Calculated properties

HSE06 hybrid DFT gives Bi2(TeO3)3 [P21/c, No. 14] a heat of formation of -1.02 eV per atom. r2SCAN meta-GGA gives the AgHf4N3(01-15) surface [R-3m, No. 166] a work function of 3.24 eV. r2SCAN meta-GGA predicts that the TiMnGe(0001) surface [P-62m, No. 189] has a surface energy γ of 1.95 J m⁻². r2SCAN meta-GGA gives a neutral vacancy on the oxygen sublattice in Bi2NiO6 [P42/mnm, No. 136] a total magnetic moment change ΔM upon vacancy formation of 0.59 μ_B. r²SCAN, averaged at 300 K, over all directions predicts that CaGeO3 wollastonite has a ⟨m_h*⟩ of 12.53 m_e. r2SCAN meta-GGA gives LaAl4 [I4/mmm] a mass density of 3.87 g/cm3, a formation energy with respect to competing phases of 3 meV atom⁻¹, a cohesive energy of 4.05 eV per atom and an electronic DOS g(E_F) of 0.50 per eV per atom. Measurements on it find a density of 4.08 g/cm³ (tetragonal, X-ray density). r2SCAN meta-GGA predicts that CrPd16Si15 [Cm, No. 8] has a G-modulus of 58 GPa and a Young's modulus of elasticity of 155 GPa. r2SCAN meta-GGA gives Sr3In4Al2 [Cm, No. 8] a heat of formation of -0.49 eV per atom. r2SCAN meta-GGA gives the Pb5Bi2S8(111) surface [Cmcm, No. 63] a surface energy γ of 0.33 J m⁻². HSE06 hybrid DFT predicts that KZnAs [P4/nmm, No. 129] has a computed direct band gap of 0.83 eV and a computed electronic band gap E_g with SOC included of 0.69 eV. r²SCAN+rVV10 predicts that AgMgCl3 [R-3, No. 148] has a heat of formation of -1.59 eV per atom. r2SCAN meta-GGA gives hexagonal ZrO [P-62m, No. 189] a B_0 of 211 GPa. r2SCAN meta-GGA gives K2CaH4 [I4/mmm, No. 139] a magnetic moment of 0.00 μB per atom. r2SCAN meta-GGA predicts that Al2SiTe [I-42d] (elements: Al and Te) has a ΔE for the lowest-energy Al↔Te site swap of 3.38 eV. HSE06 hybrid DFT predicts that LiAlTe2 [Pna21, No. 33] has a computed direct band gap of 3.30 eV, a computed electronic band gap E_g with SOC included of 2.87 eV, a mass density of 3.98 g/cm3 and a formation energy with respect to competing phases of -52 meV atom⁻¹. r2SCAN meta-GGA predicts that Sr2AlNbO6 [Fm-3m] has a mass density of 5.50 g/cm3, a formation energy with respect to competing phases of -47 meV atom⁻¹ and a cohesive energy of 6.36 eV per atom. r2SCAN meta-GGA gives HfTaN [P-3m1, No. 164] a mass density of 14.46 g/cm3, a formation energy with respect to competing phases of 96 meV atom⁻¹, a cohesive energy of 7.56 eV per atom and an electronic DOS g(E_F) of 0.18 per eV per atom. HSEsol predicts that Bi3MnNb12O36 [P1, No. 1] (remark: the magnetic order is undecided) has a maximum on-site magnetic moment of 3.29 μ_B and a saturation magnetization of 0.07 T. HSE06 hybrid DFT gives TlLaP2S6 [P21/c, No. 14] a V/N of 25.3 Å^3/atom. r²SCAN+rVV10 predicts that K2WSe4 [Pnma, No. 62] has a B_0 of 19 GPa. r²SCAN+rVV10 predicts that the Te3Se(112) surface [C2/m, No. 12] (remark: perhaps lowered by a distortion) has a surface energy γ of 0.26 J m⁻². HSE06 hybrid DFT gives CaCr2F12 [R-3, No. 148] a computed bandgap of 2.76 eV. r²SCAN+rVV10 predicts that Cd5TeS4 [R3m, No. 160] has a G-modulus of 15 GPa and a Young's modulus of elasticity of 42 GPa. DFT (PBEsol) predicts that Sr2Ag6In [P-3m1, No. 164] has a V/N of 22.3 Å^3/atom. r2SCAN meta-GGA gives the FeAl(102) surface [P4/mmm, No. 123] a surface energy γ of 2.11 J m⁻². a hydrogen-like model (on r²SCAN+rVV10's band mass) predicts that sodium in an interstitial position in trigonal GeSb4Te7 (remark: a hydrogen-like estimate) has a donor energy level below the bottom of the conduction band of 0.00 eV and a depth of the defect's deepest level from the nearer band edge of 0.00 eV. r2SCAN meta-GGA predicts that Na2MgGeO4 [Pc] has a heat of formation of -2.22 eV per atom. r2SCAN meta-GGA gives the half-Heusler TiFeSb(110) surface (slab: large) an energy of fluorine adsorption with the regularized-restored SCAN (r²SCAN) functional of -2.218 eV. r2SCAN meta-GGA gives V5InC2 [Immm, No. 71] a G-modulus of 104 GPa and a Young's modulus of elasticity of 267 GPa. r2SCAN meta-GGA gives Sc2SeS2 [Fddd, No. 70] a mass density of 3.46 g/cm3, a formation energy with respect to competing phases of 1 meV atom⁻¹ and a cohesive energy of 5.42 eV per atom. G₀W₀@r²SCAN predicts that zinc-blende GaAs has a computed G₀W₀ gap of 1.44 eV. Experiment gives GaAs (F-43m) a band gap of 1.43 eV (zincblende). r2SCAN meta-GGA gives SrW31 [Fm-3m] a magnetic moment of 0.00 μB per atom.